Simulation summary

Calculations on MnLiSe2 (P-6m2) with DFT-r2SCAN yield a volume of 21.7 Å³ per atom. Calculations on Zn3Al (Pm-3m) with linear response in PBEsol yield an electron-phonon coupling constant λ of 0.48.